{"formula": "iron dioxide", "sg": "Pca2_1, no. 29", "xc": "r2SCAN+U", "density [g/cm³]": 5.28, "energy above competing phases [meV/atom]": 336, "states at Fermi level [per eV per atom]": 0.18}
{"formula": "L-SbOF", "sg": "Pnma", "xc": "r2SCAN+rVV10", "density [g/cm³]": 5.38, "energy above competing phases [meV/atom]": -9, "cohesive energy [eV/atom]": 4.12}
{"formula": "Sr2SiO3(CO3)", "sg": "P21", "xc": "r2SCAN meta-GGA", "density [g/cm³]": 3.72, "energy above competing phases [meV/atom]": 68, "cohesive energy [eV/atom]": 6.09}
{"formula": "PbTlBr3", "sg": "R-3, no. 148", "xc": "r2SCAN+rVV10", "density [g/cm³]": 5.74, "cohesive energy [eV/atom]": 2.95}
{"formula": "V(OH)2", "sg": "P-3m1", "xc": "r2SCAN meta-GGA", "density [g/cm³]": 3.42, "energy above competing phases [meV/atom]": 134, "cohesive energy [eV/atom]": 4.53}
{"formula": "Be3Cr2Si", "sg": "P6_3/mmc, no. 194", "case": "no spin", "xc": "r2SCAN meta-GGA", "density [g/cm³]": 4.71, "cohesive energy [eV/atom]": 4.02, "states at Fermi level [per eV per atom]": 0.48}
{"formula": "CdCu3CsF12", "sg": "R3m, no. 160", "xc": "r2SCAN meta-GGA", "density [g/cm³]": 3.99, "energy above competing phases [meV/atom]": -9, "cohesive energy [eV/atom]": 3.42}
{"formula": "FeSc5Ge2", "sg": "I4/mcm, no. 140", "xc": "GGA-PBEsol", "density [g/cm³]": 4.72, "states at Fermi level [per eV per atom]": 0.83}
{"formula": "K2Ca8Pb3Bi2", "sg": "I4/mmm", "xc": "GGA-PBE", "density [g/cm³]": 4.09, "energy above competing phases [meV/atom]": 25, "cohesive energy [eV/atom]": 2.66}
{"formula": "KAsF6", "sg": "Fm-3m", "xc": "GGA-PBE", "density [g/cm³]": 2.14, "energy above competing phases [meV/atom]": -208, "cohesive energy [eV/atom]": 3.77}
{"formula": "PuRbO3", "sg": "I4/mcm, no. 140", "xc": "r2SCAN meta-GGA", "density [g/cm³]": 7.70, "energy above competing phases [meV/atom]": 31, "cohesive energy [eV/atom]": 5.27}
{"formula": "GaZn3IrGd", "sg": "Cmcm, no. 63", "xc": "r2SCAN+rVV10", "density [g/cm³]": 9.73, "energy above competing phases [meV/atom]": 156, "cohesive energy [eV/atom]": 3.70, "states at Fermi level [per eV per atom]": 0.59}
{"formula": "Co2KO3", "sg": "Cc, no. 9", "xc": "r2SCAN+U+rVV10", "density [g/cm³]": 4.08, "energy above competing phases [meV/atom]": 30}
{"formula": "CrPdAgF6", "sg": "P4_2nm, no. 102", "xc": "r2SCAN+U", "density [g/cm³]": 5.07, "energy above competing phases [meV/atom]": 51}
{"formula": "Li8Pb3", "sg": "R-3m", "xc": "r2SCAN meta-GGA", "density [g/cm³]": 5.41, "energy above competing phases [meV/atom]": -2, "cohesive energy [eV/atom]": 2.31, "states at Fermi level [per eV per atom]": 0.19}
{"formula": "Tl4CsF5", "sg": "C2/m, no. 12", "xc": "r2SCAN meta-GGA", "density [g/cm³]": 7.62, "energy above competing phases [meV/atom]": 49, "cohesive energy [eV/atom]": 3.37}
{"formula": "TiZr2I6", "sg": "P2_1/m, no. 11", "xc": "r2SCAN+rVV10", "density [g/cm³]": 5.68, "energy above competing phases [meV/atom]": 26, "cohesive energy [eV/atom]": 3.82}
{"formula": "Al3O3(BO3)", "sg": "P-3", "xc": "r2SCAN+rVV10", "density [g/cm³]": 3.57, "cohesive energy [eV/atom]": 6.56}
{"formula": "Tl2CdRbP3", "sg": "P4_2/mmc, no. 131", "xc": "r2SCAN meta-GGA", "density [g/cm³]": 5.65, "energy above competing phases [meV/atom]": 181, "cohesive energy [eV/atom]": 2.42, "states at Fermi level [per eV per atom]": 0.00}
{"formula": "lithium tungsten oxide", "sg": "Fd-3m, no. 227", "xc": "GGA-PBE", "density [g/cm³]": 5.56, "energy above competing phases [meV/atom]": 10, "cohesive energy [eV/atom]": 5.69}
{"formula": "ThP2O7", "sg": "P21/m", "xc": "r2SCAN+rVV10", "density [g/cm³]": 4.01, "energy above competing phases [meV/atom]": 30, "cohesive energy [eV/atom]": 6.32, "experiment": "ThP2O7 (α, cubic, Pa-3): density 4.06 g/cm³ (powder)"}
{"formula": "Pd3Li", "sg": "Pm-3m, no. 221", "xc": "r2SCAN meta-GGA", "density [g/cm³]": 9.52, "energy above competing phases [meV/atom]": 38, "cohesive energy [eV/atom]": 3.72, "states at Fermi level [per eV per atom]": 1.06}
{"formula": "Co7Na5F24", "sg": "P-1, no. 2", "xc": "r2SCAN+U", "density [g/cm³]": 3.61, "energy above competing phases [meV/atom]": 37}
{"formula": "Nd(OH)3·H2O", "sg": "Pnma, no. 62", "xc": "GGA-PBEsol", "density [g/cm³]": 3.94}
{"formula": "NaSrTlSn", "sg": "F-43m", "xc": "r2SCAN meta-GGA", "density [g/cm³]": 5.94, "energy above competing phases [meV/atom]": 52, "cohesive energy [eV/atom]": 2.48}
{"formula": "TlNd3", "sg": "Pm-3m, no. 221", "xc": "GGA-PBE", "density [g/cm³]": 8.45, "energy above competing phases [meV/atom]": 5, "states at Fermi level [per eV per atom]": 1.60}
{"formula": "VZn3SiN5", "sg": "P2_1, no. 4", "xc": "r2SCAN meta-GGA", "density [g/cm³]": 5.20, "energy above competing phases [meV/atom]": 39, "cohesive energy [eV/atom]": 4.47}
{"formula": "KIrCl2F4", "sg": "C2/c", "xc": "r2SCAN meta-GGA", "density [g/cm³]": 4.00, "energy above competing phases [meV/atom]": 9, "cohesive energy [eV/atom]": 3.51}
{"formula": "Fe2VS4", "sg": "P-1", "xc": "r2SCAN meta-GGA", "density [g/cm³]": 4.16, "energy above competing phases [meV/atom]": 63, "cohesive energy [eV/atom]": 4.42, "states at Fermi level [per eV per atom]": 0.44}
{"formula": "Ni2RbF6", "sg": "Fd-3m, no. 227", "xc": "r2SCAN+U", "density [g/cm³]": 4.13, "energy above competing phases [meV/atom]": 21, "states at Fermi level [per eV per atom]": 0.16}
{"formula": "TiZnNa2O4", "sg": "P1, no. 1", "xc": "r2SCAN meta-GGA", "density [g/cm³]": 3.35, "energy above competing phases [meV/atom]": 22, "cohesive energy [eV/atom]": 4.84}
{"formula": "SrAu2", "sg": "P6/mmm", "xc": "r2SCAN meta-GGA", "density [g/cm³]": 10.47, "cohesive energy [eV/atom]": 3.67, "states at Fermi level [per eV per atom]": 0.29}